Calculated properties

According to DFT (r2SCAN), Ta5Ge3 in I4/mcm has a Ge–Ge nearest-neighbor distance of 2.58 Å, a Ta–Ta nearest-neighbor distance of 2.58 Å and a Ta–Ge nearest-neighbor distance of 2.68 Å.

According to r²SCAN+rVV10, monoclinic Bi1 Cl1 Hg1 O2 in P2_1/m, no. 11 has a Bi–O nearest-neighbor distance of 2.12 Å, a Hg–O nearest-neighbor distance of 2.29 Å and a Hg–Cl nearest-neighbor distance of 2.51 Å.

According to r²SCAN+rVV10, rhombohedral Bi2 S4 Sn1 in R-3m, no. 166 has a Bi–S nearest-neighbor distance of 2.72 Å and a Sn–S nearest-neighbor distance of 2.88 Å.

According to DFT (r2SCAN), tetragonal Pd1 Sr4 Tl3 in P4/mmm, no. 123 has a Sr–Pd nearest-neighbor distance of 3.32 Å and a Sr–Tl nearest-neighbor distance of 3.48 Å.

At the DFT (r2SCAN) level, thortveitite-type zinc pyrophosphate shows a P–O nearest-neighbor distance of 1.52 Å and a Zn–O nearest-neighbor distance of 2.01 Å.

According to r²SCAN+rVV10, orthorhombic GeSe2 (germanium diselenide) in Fdd2, no. 43 has a Ge–Se nearest-neighbor distance of 2.36 Å.

At the DFT (r2SCAN) level, Cu4O3 in I41/amd shows a Cu–O nearest-neighbor distance of 1.83 Å.

According to r²SCAN+U, orthorhombic GdTiO3 has a Ti–O nearest-neighbor distance of 2.02 Å and a Gd–O nearest-neighbor distance of 2.28 Å.

At the r²SCAN+rVV10 level, monoclinic PdF2 (palladium(II) fluoride) in P2_1/c, no. 14 shows a Pd–F nearest-neighbor distance of 1.98 Å.

According to DFT (r2SCAN), HfOsP in P-62m has an Os–P nearest-neighbor distance of 2.45 Å and a Hf–P nearest-neighbor distance of 2.66 Å.

At the DFT (r2SCAN) level, HfP2 in Pnma shows a P–P nearest-neighbor distance of 2.35 Å and a Hf–P nearest-neighbor distance of 2.68 Å.

At the r²SCAN+rVV10 level, NaGa(NH2)4 in P21/c shows a N–H nearest-neighbor distance of 1.01 Å, a Ga–N nearest-neighbor distance of 1.92 Å and a Na–N nearest-neighbor distance of 2.38 Å.

According to r²SCAN+rVV10, LaAsOSe2 in P4/nmm has an As–Se nearest-neighbor distance of 2.35 Å and a La–O nearest-neighbor distance of 2.36 Å.

According to r²SCAN+U, orthorhombic Ni1 O4 Zn2 in Imma, no. 74 has a Ni–O nearest-neighbor distance of 1.87 Å and a Zn–O nearest-neighbor distance of 1.93 Å.

At the DFT (r2SCAN) level, α-BaSn(PO4)2 shows a P–O nearest-neighbor distance of 1.51 Å, a Sn–O nearest-neighbor distance of 2.00 Å and a Ba–O nearest-neighbor distance of 2.79 Å.

At the DFT (r2SCAN) level, monoclinic Ta3 Te4 in C2/m, no. 12 shows a Ta–Te nearest-neighbor distance of 2.75 Å.